Calculations on orthorhombic Nb2AsO6F (Imma, #74) with r²SCAN yield a magnetic moment of 0.00 μB/atom.
Calculations on rhombohedral Ga7Te10 (R32, #155) with r²SCAN yield a compression modulus of 21 GPa.
Calculations on Ca5Bi3O (Fmmm) with HSE06 (remark: the magnetic order is undecided) yield a maximum on-site magnetic moment of 0.12 Bohr magnetons and a net magnetization of 0.02 T.
Calculations on wurtzite LaN (P63mc) with r2SCAN+rVV10 yield a formation enthalpy of -1.54 eV per atom. In the lab, LaN (Fm-3m) shows a formation enthalpy of -72 kcal/mol (298 K).
Calculations on monoclinic ZnGeAsP (Cc, #9) (temperature: 600, bands: hse06, carriers: electrons, doping: 19) with phonons at Γ and the response to a field (r2SCAN) yield an AMSET input static dielectric constant ε0 of 13.4 and an effective energy of the polar optical phonons of 39 meV.
Calculations on TbAgSb2 (P4/nmm) with r²SCAN yield a compression modulus of 71 GPa.
With r²SCAN, we obtain for trigonal MgNi2Sn2 (P-3m1, #164) a formation enthalpy of -0.24 eV per atom.
With r²SCAN, we obtain for monoclinic Cu2CdGeTe3S (Cm, #8) a formation enthalpy of -0.28 eV per atom.
Calculations on the (101) surface plane of defect chalcopyrite CdGa2Te4 (I-4, #82) with r2SCAN+rVV10 (remark: may be polar) yield a γ_surf of 0.54 J/m2.
Calculations on the (001) surface plane of tetragonal La2BiN (P4/nmm, #129) with r2SCAN+rVV10 yield a γ_surf of 0.45 J/m2.
Calculations on NaCl-type YP with r2SCAN+rVV10 yield an a-axis plasma energy ħω_p of 1.81 eV, an intraband plasma frequency for b-axis polarisation of 1.81 eV, a plasma frequency ωp along c of 1.81 eV and an intraband plasma frequency maximised over crystal directions of 1.81 eV.
Calculations on monoclinic Pt5B2 (C2/c, #15) with GGA-PBEsol yield a theoretical density of 17.92 g cm⁻³, an energy above the convex hull of competing phases of 29 meV/atom and a D(EF) of 0.39 per eV per atom.
Calculations on orthorhombic Mn3B (Cmcm, #63) with r²SCAN yield an average volume per atom of 10.8 Å^3/atom.
Calculations on trigonal Ge2Te3 (P-31m, #162) with r2SCAN+rVV10 yield a compression modulus of 32 GPa.
With derived from AMSET without the carriers' screening of phonons (r2SCAN's bands fitted to HSE06's, with spin-orbit coupling), and from the phonons' Boltzmann equation (r2SCAN+rVV10), we obtain for orthorhombic InS a dimensionless figure of merit at 600 K, optimised over electron concentration, with the phonon thermal conductivity scaled from 300 K of 0.132.
With r²SCAN, we obtain for defect chalcopyrite ZnAl2Te4 a r2SCAN-BTE phonon thermal conductivity at 300 K, maximised over all directions of 6.60 W/m·K and a κL(isotopically pure)/κL(natural) − 1 (r2SCAN, 300 K) of 3.2 %.